DFT results

clean (0001) face of Al₂O₃ in the alpha phase, C atom (bonded to 3 H and Si; C-Si 1.85 Å; one of 2 alike) of intact adsorbed SiMe3(OMe), coverage 0.73 per nm² by r2SCAN on r2SCAN+rVV10 geometries (remark: at best metastable, as a reacted form is lower) → ground-state QTAIM charge of C -0.82 e, Bader atomic charge q(C) in the core-hole final state, hole charge counted -1.44 e, extra electrons in the adsorbate's Bader volumes with the core hole relative to the ground state (overestimate of charge transfer) 0.07
Si(100)-(2×1), with one F on each dimer atom, C atom (in C2H6Ga; bonded to 3 H and Ga; one of 2 alike) of reacted GaMe3 (split into C2H6Ga (on Si) and CH3 (on Si)), coverage 0.85 per nm² by r2SCAN on r2SCAN+rVV10 geometries (remark: other products may be lower) → ground-state QTAIM charge of C -0.39 e, Bader atomic charge q(C) in the core-hole final state, hole charge counted -1.24 e, extra electrons in the adsorbate's Bader volumes with the core hole relative to the ground state (overestimate of charge transfer) 0.30
0.25 ML O(hcp)/Ru(0001)-(2×2), C atom (in C10H9Ru; bonded to 2 C and Ru, and to 3 Ru of the surface) of the adsorbed product of the step RuCp2 → C10H9Ru* + H* (RuCp2 dissociates at a C-H bond of a ring), coverage 0.99 per nm² by r2SCAN on r2SCAN+rVV10 geometries (remark: the product may have lower forms) → ground-state QTAIM charge of C -0.33 e, Bader atomic charge q(C) in the core-hole final state, hole charge counted -1.05 e, extra electrons in the adsorbate's Bader volumes with the core hole relative to the ground state (overestimate of charge transfer) 0.79
non-crystalline HfO₂ carrying 6.7 OH per nm² of surface, C atom (bonded to 3 H and N; one of 3 alike) of intact adsorbed NMe3, coverage 0.84 per nm² by r2SCAN on r2SCAN+rVV10 geometries (remark: one small patch, and a learned potential made the glass) → ground-state QTAIM charge of C 0.30 e, Bader atomic charge q(C) in the core-hole final state, hole charge counted -0.80 e, extra electrons in the adsorbate's Bader volumes with the core hole relative to the ground state (overestimate of charge transfer) 0.12
Mo(110), with half a layer of O in threefold hollows (2×1), C atom (bonded to 2 H, C and Al; C-C 1.53 Å, C-Al 2.03 Å) of intact adsorbed AlEt3, coverage 0.89 per nm² by r2SCAN on r2SCAN+rVV10 geometries (remark: at best metastable, as a reacted form is lower) → ground-state QTAIM charge of C -0.69 e, Bader atomic charge q(C) in the core-hole final state, hole charge counted -1.31 e, extra electrons in the adsorbate's Bader volumes with the core hole relative to the ground state (overestimate of charge transfer) 0.47
Ir(111), with a quarter layer of O in fcc hollows (2×2), C atom (bonded to O and 2 C) of intact adsorbed acetone, coverage 0.98 per nm² by r2SCAN on r2SCAN+rVV10 geometries → ground-state QTAIM charge of C 0.88 e, Bader atomic charge q(C) in the core-hole final state, hole charge counted -0.23 e, extra electrons in the adsorbate's Bader volumes with the core hole relative to the ground state (overestimate of charge transfer) 0.98
dried amorphous SiO2, with strained, exposed Si and 1.4 free OH per nm², C atom (bonded to 3 H and Al; C-Al 1.94 Å) of intact adsorbed AlMe2(OiPr), coverage 0.69 per nm² by r2SCAN on r2SCAN+rVV10 geometries (remark: one small patch, and a learned potential made the glass; the surface is metastable, as it has a lower form; at best metastable, as a reacted form is lower) → ground-state QTAIM charge of C -0.72 e, Bader atomic charge q(C) in the core-hole final state, hole charge counted -1.38 e, extra electrons in the adsorbate's Bader volumes with the core hole relative to the ground state (overestimate of charge transfer) 0.07
bare TiSi₂ (001) substrate (C54 phase), C atom (in C4F5; bonded to F and 2 C) of reacted octafluorocyclobutane (split into F (on Ti), C4F5 (on Ti) and 2 × F (on Si and Ti)), coverage 0.64 per nm² by r2SCAN on r2SCAN+rVV10 geometries (remark: the thin slab distorts; the surface is metastable, as it has a lower form; other products may be lower) → ground-state QTAIM charge of C 0.51 e, Bader atomic charge q(C) in the core-hole final state, hole charge counted -0.47 e, extra electrons in the adsorbate's Bader volumes with the core hole relative to the ground state (overestimate of charge transfer) 0.73